Calculated properties

a ZrSeS/PtSSe van der Waals heterostructure was studied in HSE06 with r2SCAN's spin-orbit shift, where its theoretical band gap Eg of PtSSe equals 2.11 eV and its theoretical band gap Eg of ZrSeS equals 1.38 eV.
Within r2SCAN+rVV10, a SrO (100)/KMnF3 (100) junction is found to have an ideal work of separation of 1.00 J/m2, a shortest interatomic distance across the interface of 2.12 angstrom and a dipole-induced potential shift at the interface of -1.41 eV.
a ZnSe (110)/Sb2S3 (100) junction was studied in r2SCAN+rVV10 with HSE06 band edges, where its valence band discontinuity ΔEv (positive if higher in ZnSe) equals 0.572 eV and its conduction band discontinuity ΔEc (positive if higher in ZnSe) equals 1.13 eV.
an InSb (111)A/Te2O5 (100) junction was studied in r2SCAN+rVV10 with HSE06 band edges, where its valence band discontinuity ΔEv (positive if higher in InSb) equals 1.84 eV and its conduction band discontinuity ΔEc (positive if higher in InSb) equals -1.41 eV.
Within r2SCAN, orthorhombic O7 Ta1 Y3 (C222_1) is found to have a ΔHf of -3.71 eV per atom.
Within r2SCAN with HSE06 band edges, ZrGe2 on InGaAs2(001) (remark: this method failed a lab check: a barrier's change between two contacts on one III–V crystal; this method failed a lab check: a barrier's change between two nitrides or other such compounds on Si or Ge) is found to have a Schottky barrier to the conduction band of -0.114 eV and a Schottky barrier to the valence band of 0.632 eV.
a film of Ta on InAlAs2 (001) was studied in r2SCAN with HSE06 band edges (remark: this method failed a lab check: a barrier's change between two contacts on one III–V crystal; this method failed a lab check: a barrier's change between two nitrides or other such compounds on Si or Ge), where its Schottky barrier to the conduction band equals 0.512 eV and its Schottky barrier to the valence band equals 0.848 eV.
P63/mmc BN(0001) on I4/mmm Bi2O2Se(112) was studied in r2SCAN+rVV10, where its ideal work of separation equals 0.335 J/m2, its shortest interatomic distance across the interface equals 3.12 angstrom and its dipole-induced potential shift at the interface equals -0.227 eV.
the FePt (100)/cubic ZnS (110) interface was studied in r2SCAN+rVV10 with HSE06 band edges (remark: this method failed a lab check: a barrier's change between two metals on one substrate), where its Schottky barrier to the conduction band equals 1.31 eV and its Schottky barrier to the valence band equals 2.10 eV.
Within r2SCAN+rVV10, P42/mnm MoO2(100) on I-42d AgAlTe2(103), fit 2 (remark: this method failed a lab check: work of separation) is found to have an ideal work of separation of 1.18 J/m2.
Within r2SCAN+rVV10, a Cu (111)/Hf5Si3 (0001) junction is found to have an ideal work of separation of 3.52 J/m2, a shortest interatomic distance across the interface of 2.29 angstrom and a work function of Cu minus that of Hf5Si3 of 1.62 eV.
a SrF2 (111)/RbHoO2 (0001) junction was studied in r2SCAN+rVV10 with HSE06 band edges (remark: 4f levels left out), where its valence band discontinuity ΔEv (positive if higher in SrF2) equals -7.22 eV and its conduction band discontinuity ΔEc (positive if higher in SrF2) equals -3.21 eV.
Within r2SCAN+rVV10, a MgCl2 (0001)/YSF (0001) junction is found to have an ideal work of separation of 0.193 J/m2, a shortest interatomic distance across the interface of 3.01 angstrom and a dipole-induced potential shift at the interface of -0.583 eV.
YSc2Hf6Al3 (P4/mmm) was studied in r2SCAN, where its K0 equals 91 GPa.
Within r2SCAN+rVV10, a ScAs (100)/TiO2 (100) (P4_2/mnm) junction (remark: this method failed a lab check: work of separation) is found to have an ideal work of separation of 0.725 J/m2.
P-3m1 ZrS2(0001) on P-31m SrSb2O6(11-20) was studied in r2SCAN+rVV10, where its ideal work of separation equals 0.286 J/m2, its shortest interatomic distance across the interface equals 2.89 angstrom and its dipole-induced potential shift at the interface equals -0.195 eV.
Be deposited on SiO2 was studied in r2SCAN (remark: a learned potential made the glass), where its metal gate effective work function equals 3.78 eV, its Φm of the separated electrode equals 4.36 eV and its ideal work of separation with unrelaxed surfaces equals 1.83 J/m2.
Within r2SCAN+rVV10, an Ir (111)/CaI2 (0001) junction is found to have a shortest interatomic distance across the interface of 3.36 angstrom and a dipole-induced potential shift at the interface of 0.991 eV.
tetragonal O4 Rh1 V1 (I4_1md) was studied in r2SCAN, where its cell volume per atom equals 10.1 Å3/atom.
Within HSE06+SOC, a GaP0.375Sb0.625/AlP heterostructure, pseudomorphic on GaAs(001) is found to have a conduction band discontinuity ΔEc (positive if higher in AlP) of -0.606 eV, a valence band discontinuity ΔEv (positive if higher in GaP0.375Sb0.625) of 1.57 eV, a theoretical band gap Eg of GaP0.375Sb0.625 of 0.919 eV and a theoretical band gap Eg of AlP of 1.89 eV.
a SnS2/TeO2 van der Waals heterostructure was studied in r2SCAN+rVV10, where its interlayer binding energy equals 13.6 meV/Å², its interlayer distance d equals 3.08 angstrom and its interface dipole (ID) equals 0.0371 eV.
Within r2SCAN, tetragonal Cu2 O1 Ti2 Y2 (I4/mmm) is found to have a ΔHf of -1.01 eV per atom.
Within r2SCAN+rVV10, a Ca2Si (001)/NaCl (100) junction is found to have an ideal work of separation of 0.482 J/m2, a shortest interatomic distance across the interface of 2.84 angstrom and a dipole-induced potential shift at the interface of 0.607 eV.
Within r2SCAN+rVV10, Pt(001) on Pb-ended PbTiO3(100) (tetragonal perovskite structure) (remark: this method failed a lab check: a work of adhesion's change between two substrates) is found to have an ideal work of separation of 1.38 J/m2, a work of adhesion (capped at twice the metal surface energy) of 1.38 J/m2 and an equilibrium wetting angle θeq of 117 deg.
an InN (10-10)/BiO2 (100) junction was studied in r2SCAN+rVV10, where its ideal work of separation equals 1.15 J/m2, its shortest interatomic distance across the interface equals 2.12 angstrom and its dipole-induced potential shift at the interface equals 0.133 eV.
Within r2SCAN, a film of ZrSi2 on InAs (110) is found to have a specific interface energy γi of 0.109 J/m2.
TiRh3IrAl (P4/mmm) was studied in r2SCAN, where its crystallographic density Dx equals 11.54 g cm⁻³, its formation energy with respect to competing phases equals 47 meV/atom, its cohesive energy per atom equals 6.10 eV per atom and its D(EF) equals 0.50 per eV per atom.
a Pm (0001)/AlN (10-10) junction was studied in r2SCAN+rVV10 (remark: this method failed a lab check: work of separation), where its ideal work of separation equals 2.50 J/m2.
Within r2SCAN, Pt3Au deposited on HfSiO4 (remark: a learned potential made the glass; this method failed a lab check: effective work function on HfO₂) is found to have a metal gate effective work function of 5.43 eV.
Within r2SCAN, tetragonal Nb1 P1 (I4_1md) is found to have a cell volume per atom of 16.0 Å3/atom.
Within r2SCAN+rVV10, a Pt (111)/AlN (11-20) junction (remark: this method failed a lab check: work of separation) is found to have an ideal work of separation of 2.93 J/m2.
an In0.375Ga0.625As0.8125Sb0.1875/Al0.625Ga0.375As0.5Sb0.5 heterostructure, pseudomorphic on InP(001) was studied in HSE06+SOC, where its conduction band discontinuity ΔEc (positive if higher in Al0.625Ga0.375As0.5Sb0.5) equals 0.950 eV, its valence band discontinuity ΔEv (positive if higher in In0.375Ga0.625As0.8125Sb0.1875) equals 0.103 eV, its theoretical band gap Eg of In0.375Ga0.625As0.8125Sb0.1875 equals 0.505 eV and its theoretical band gap Eg of Al0.625Ga0.375As0.5Sb0.5 equals 1.56 eV.